DFT results

We ran TM on monoclinic La2BiSbO8 [C2] (remark: doubtful: it includes the strain energy of another functional's geometry) and found that its ΔE_mix vs. C2/c LaBiO4 and C2/c LaSbO4 is 7.012 meV atom⁻¹.